Task: estimate the ωB97M-V/C-PCM//B3LYP-D4 result for the aqueous cleavage of the Si-O bond of Si(OH)3-OSO2OH (a cluster model of SiO2 in sulfuric acid) by H3PO4 with H3O⁺ (extra explicit H2O: 3, etchant: 1 mol/L, preassociated, mechanism: associative) (remark: this method missed its lab check; the change with temperature is unreliable).
Answer: log10 of the Eyring rate per bond in s⁻¹ (80 °C, 1 mol/L of preassociated etchant) 4.4 and log10 of the Eyring rate per bond in s⁻¹ (160 °C, 1 mol/L of preassociated etchant) 3.9

Q: What does r²SCAN+rVV10 give for the reaction Ni* + 2 Htfac(g) → Ni(tfac)2(g) + H2(g) (tfac = trifluoroacetylacetonate) at the added Ni atom (originally bonded to 3 Ni) on adatom-bearing Ni(111) (A = 1.30 nm² per surface cell) (remark: not checked against measurements; another spin state is close in energy)?
A: The overall reaction energy per atom removed is -0.99 eV.

Task: estimate the DFT-r2SCAN result for a Zn atom (bonded to 3 O; to 4 O without the defect; 1.89 Å from the defect) at an O vacancy holding one H (charge -1; as H on metal; the missing O was bonded to 1 In and 3 Zn; nearest metals In at 1.5 Å, Zn at 1.8 Å, Zn at 1.9 Å, Zn at 2.2 Å and In at 3.3 Å) in amorphous In-Zn oxide (In:Zn = 1:3) (remark: not checked against measurements; a learned potential made the glass; it may ionize in a larger cell; metals trap two of the electrons, and in HSE06 such forms are almost never as stable as charge +1; without the cell's charged background, about 0.2 eV higher per unit of positive charge; with the core hole its sign may differ).
Answer: initial-state Zn 1s binding-energy shift (relative to its element's mean in the defect-free film) 0.76 eV and initial-state Zn 1s binding-energy shift (relative to the same atom without the defect) 0.82 eV

Q: What does PBEsol on r²SCAN+rVV10 geometries give for an unsupported (001) nanosheet comprising 6 cationic layers of orthorhombic Pca21-Hf<sub>0.5</sub>Zr<sub>0.5</sub>O<sub>2</sub> (polar axis c, Hf and Zr in alternate planes, 1×2 cell, with 2 × (OH⁻ added on the positive face and H⁺ added on the negative face), doped with 1 Ce for Hf per 53 Å² cell, dopants in the middle layers) (remark: not checked against measurements; sensitive to the arrangement of H; its sign can depend on which middle layer the dopants took)?
A: The change on doping in the vacuum-level step (polarization's positive face minus polarization's negative face) is 0.13 eV.

Task: estimate the HISS result for an N vacancy decorated with 2 H atoms in the interfacial region of Al<sub>2</sub>O<sub>3</sub> on Al<sub>0.25</sub>Ga<sub>0.75</sub>N(0001) (interface 1 (Al<sub>2</sub>O<sub>3</sub> on Ga-polar Al<sub>0.25</sub>Ga<sub>0.75</sub>N(0001)), 1.5 Å into the Al<sub>0.25</sub>Ga<sub>0.75</sub>N) (remark: one site in one model; shallow levels aren't counted; the passivant doesn't stay bonded at the defect; the defect moves or rebonds away from this site; its depth differs with its charge).
Answer: stable charge with the Fermi level at the VBM of Al0.25Ga0.75N 5 e and stable charge with the Fermi level at the CBM of Al0.25Ga0.75N -1 e

Task: estimate the PBE0-D3(BJ)/SMD//B3LYP-D4 result for the splitting of the silicon model compound Si(SiH<sub>3</sub>)(OH)<sub>2</sub>-SiH<sub>3</sub> at the Si-Si bond by the OH⁻ anion in water (1 explicit waters beyond the reactants, c(etchant) = 1 mol/L, associative) (remark: this method missed its lab check; with so few waters the separated reactants lie too high, so the etchant seems too reactive).
Answer: Gibbs energy of the product complex relative to the separated reactants (25 °C) -121.4 kJ/mol

Task: estimate the DFT-HSE06 result for the Ge<sub>La</sub>–O<sub>i</sub> center in A-La<sub>2</sub>O<sub>3</sub> (charge +2, spin 1/2, about C1 symmetry, nucleus: La with 8 O at 2.31 to 3.20 Å, 2.58 Å from the atom with the most spin) (remark: the isotropic part lacks core polarization).
Answer: isotropic ¹³⁹La hyperfine coupling a -8.52 MHz and axial ¹³⁹La hyperfine coupling b (A∥ = a + 2b) 1.79 MHz

Q: What does HSE06 on r²SCAN geometries give for an O atom (bonded to 2 In, 1 Ga and 1 Zn; 3.72 Å from the defect) at an O vacancy (charge +2; the missing O was bonded to 4 In; nearest metals In at 2.0 Å, In at 2.3 Å, In at 2.5 Å, In at 2.6 Å and In at 3.1 Å) in a-In–Ga–Zn–O with cation ratio In:Ga:Zn = 4:1:1 (remark: such values missed their lab check; a learned potential made the glass; includes a lasting rearrangement of the glass)?
A: The quadrupole coupling C_Q of ¹⁷O is -1.57 MHz.